We ran PBEsol on HSE06 geometries on Ga on Zn's site next to a vacancy of Zn in wurtzite ZnO (P63mc) (charge 0, spin 1/2, about C1 symmetry, nucleus: Zn with 4 O at 1.93 to 2.00 Å, 2.0 Å from the atom with the most spin) and found that its zinc-67 nuclear quadrupole coupling constant (NQCC) is 12.1 MHz and its integrated spin magnetization in the atom's Voronoi volume is 0.013 electrons.

We ran DD-PBE0 on HSE06 geometries on W on In's site next to a vacancy of In in InGaZnO4 (P2/m) (Ga and Zn ordered in rows, charge +2, spin 1, on the In site with 6 O at a mean 2.19 Å and the In site with 6 O at a mean 2.19 Å, about C2 symmetry, nucleus: Zn with 5 O at 1.95 to 2.18 Å, 2.04 Å from the atom with the most spin, mean of 2 alike) and found that its zinc-67 nuclear quadrupole coupling constant (NQCC) is 8.90 MHz and its integrated spin magnetization in the atom's Voronoi volume is 0.011 electrons.